Simulation summary

Task: estimate the GGA-PBE result for ZrSb in Fm-3m.
Answer: volume 25 Å³/atom